Calculated properties

an O vacancy in amorphous In-Ga-Zn oxide (In:Ga:Zn = 1:3:2) (168-atom sample no. 6) was studied in DD-PBE0 + transition-state theory with r2SCAN prefactors (remark: a learned potential made the glass; not checked against measurements), where its diffusion activation energy of the defect (charge state +2, 100–400 °C) equals 1.75 eV and its common logarithm of the pre-exponential diffusion constant D₀ in cm² s⁻¹, charge state +2, 100 to 400 °C equals -2.8.

Within r2SCAN + transition-state theory, interstitial hydrogen in amorphous indium gallium zinc oxide (In:Ga:Zn = 2:2:1) (sample average) (remark: a learned potential made the glass; the activation energy is too high, to judge by measurements) is found to have a diffusion activation energy of the defect (charge state +1, 100–400 °C) of 1.22 eV.

Within HISS + transition-state theory with r2SCAN prefactors, an O vacancy in amorphous In-Ga oxide (In:Ga = 2:1) (180-atom sample no. 3) (remark: a learned potential made the glass; not checked against measurements) is found to have a diffusion activation energy of the defect (charge state +2, 100–400 °C) of 1.65 eV and a common logarithm of the pre-exponential diffusion constant D₀ in cm² s⁻¹, charge state +2, 100 to 400 °C of 0.3.

Within HSE06 (relaxed in HSE06) + transition-state theory with r2SCAN prefactors, vacant O site in amorphous Ga–Zn oxide (Ga:Zn = 1:5) (structure 4, 150 atoms per cell) (remark: a learned potential made the glass; not checked against measurements) is found to have a diffusion activation energy of the defect (charge state +2, 100–400 °C) of 1.44 eV and a common logarithm of the pre-exponential diffusion constant D₀ in cm² s⁻¹, charge state +2, 100 to 400 °C of -0.8.

Within r2SCAN + transition-state theory, an O vacancy in amorphous In-Ga-Zn oxide (In:Ga:Zn = 2:1:3) (162-atom sample no. 1) (remark: a learned potential made the glass; not checked against measurements; corrected for the glass's own relaxation) is found to have a diffusion activation energy of the defect (charge state +2, 100–400 °C) of 1.79 eV and a common logarithm of the pre-exponential diffusion constant D₀ in cm² s⁻¹, charge state +2, 100 to 400 °C of -1.7.

Within HSE06 + transition-state theory with r2SCAN prefactors, interstitial hydrogen in amorphous indium gallium zinc oxide (In:Ga:Zn = 2:3:1) (structure 5, 174 atoms per cell) (remark: a learned potential made the glass; the activation energy is too high, to judge by measurements) is found to have a diffusion activation energy of the defect (charge state +1, 100–400 °C) of 1.57 eV and a common logarithm of the pre-exponential diffusion constant D₀ in cm² s⁻¹, charge state +1, 100 to 400 °C of -1.1.

Within HSE06 + transition-state theory with r2SCAN prefactors, interstitial hydrogen in amorphous indium gallium zinc oxide (In:Ga:Zn = 1:3:6) (structure 5, 154 atoms per cell) (remark: a learned potential made the glass; the activation energy is too high, to judge by measurements) is found to have a diffusion activation energy of the defect (charge state +1, 100–400 °C) of 1.12 eV and a common logarithm of the pre-exponential diffusion constant D₀ in cm² s⁻¹, charge state +1, 100 to 400 °C of -2.2.

interstitial hydrogen in amorphous indium gallium zinc oxide (In:Ga:Zn = 2:1:1) (structure 5, 171 atoms per cell) was studied in HISS + transition-state theory with r2SCAN prefactors (remark: a learned potential made the glass; the activation energy is too high, to judge by measurements), where its diffusion activation energy of the defect (charge state +1, 100–400 °C) equals 1.64 eV and its common logarithm of the pre-exponential diffusion constant D₀ in cm² s⁻¹, charge state +1, 100 to 400 °C equals -1.5.